{"formula": "beta-silicon nitride", "sg": "P6₃/m", "case": "complex of silicon-site titanium and silicon-site phosphorus, charge +1, C1 symmetry, atom: the defect's P, with 4 N as neighbours", "xc": "r2SCAN", "on-site IFC along the stiffest principal axis (rest of the lattice fixed) [eV/Å²]": 51.3, "on-site force constant along the intermediate principal axis (all other atoms fixed) [eV/Å²]": 46.3, "on-site force constant along the softest direction (all other atoms fixed) [eV/Å²]": 40.1}
{"formula": "anatase titanium dioxide", "sg": "I4₁/amd", "case": "complex of a hydrogen interstitial defect and oxygen-site nitrogen, charge 0, Cs symmetry, atom: the defect's H, with 1 N as neighbours", "xc": "r2SCAN", "on-site IFC along the stiffest principal axis (rest of the lattice fixed) [eV/Å²]": 39.4, "on-site force constant along the intermediate principal axis (all other atoms fixed) [eV/Å²]": 2.94, "on-site force constant along the softest direction (all other atoms fixed) [eV/Å²]": 1.66, "EZP(H) − EZP(D) in the harmonic approximation [meV]": 85}
{"formula": "4H-silicon carbide", "sg": "P6₃mc", "case": "complex of carbon-site fluorine and antisite carbon on the silicon sublattice, 4H polytype, charge 0, Cs symmetry, atom: the defect's C, with 3 C as neighbours", "xc": "r2SCAN", "on-site IFC along the stiffest principal axis (rest of the lattice fixed) [eV/Å²]": 27.0, "on-site force constant along the intermediate principal axis (all other atoms fixed) [eV/Å²]": 26.7, "on-site force constant along the softest direction (all other atoms fixed) [eV/Å²]": 11.9}
{"formula": "monoclinic HfO2", "sg": "P21/c", "case": "Zr on Hf's site next to interstitial N, charge +2, C1 symmetry, atom: the defect's N, with 2 O, 1 Zr and 3 Hf as neighbours", "xc": "r2SCAN", "on-site IFC along the stiffest principal axis (rest of the lattice fixed) [eV/Å²]": 42.2, "on-site force constant along the intermediate principal axis (all other atoms fixed) [eV/Å²]": 29.1, "on-site force constant along the softest direction (all other atoms fixed) [eV/Å²]": 4.47}